First-principles data

Crystal; Theory; Remark; Result
isolated Fe atom adsorbed at the B-type ledge of Cu(111) (triangular microfacet geometry); transition-state theory on r2SCAN+rVV10; "this method missed its lab check on barriers; the prefactor is assumed, and may be tenfold off"; "exchange rate per path for step descent at 25 °C 4.3e+09 s⁻¹; exchange rate per path for step descent at 100 °C 1.5e+10 s⁻¹; exchange rate per path for step descent at 250 °C 6.1e+10 s⁻¹"
isolated Cu adatom at the A step of stepped Zn(0001) (square microfacet); transition-state theory on r2SCAN+rVV10; "this method missed its lab check on barriers; the adatom is metastable, as it's lower once it enters or rearranges the surface; only a scale, as the barrier is under 3 kT"; "exchange rate per path for step descent at 25 °C 1.8e+12 s⁻¹; exchange rate per path for step descent at 100 °C 1.8e+12 s⁻¹; exchange rate per path for step descent at 250 °C 1.8e+12 s⁻¹; exchange rate per path for step descent at 400 °C 1.9e+12 s⁻¹"
Pd adatom at a close-packed Ta(110) step; transition-state theory on PBEsol; "the same calculation in r2SCAN+rVV10 missed its lab check on barriers; the prefactor is assumed, and may be tenfold off"; "exchange rate per path for step descent at 25 °C 1.1e-06 s⁻¹; exchange rate per path for step descent at 100 °C 0.0047 s⁻¹; exchange rate per path for step descent at 250 °C 68 s⁻¹; exchange rate per path for step descent at 400 °C 14000 s⁻¹"
Al/Al(111), single adatom at an A-type step with alternating Al and Mg edge atoms; transition-state theory on PBEsol with r2SCAN+rVV10's prefactor; "the same calculation in r2SCAN+rVV10 missed its lab check on barriers; the adatom is metastable, as it's lower once it enters or rearranges the surface; the added element's arrangement is assumed; the prefactor is assumed, and may be tenfold off"; exchange rate per path for step descent at 25 °C 1.2e+11 s⁻¹
isolated Ni adatom at the A step of stepped Rh(111) (square microfacet); transition-state theory on RPBE with PBEsol's prefactor; "the same calculation in r2SCAN+rVV10 missed its lab check on barriers; the prefactor is assumed, and may be tenfold off"; "exchange rate per path for step descent at 25 °C 860 s⁻¹; exchange rate per path for step descent at 100 °C 69000 s⁻¹; exchange rate per path for step descent at 250 °C 1e+07 s⁻¹; exchange rate per path for step descent at 400 °C 1.6e+08 s⁻¹"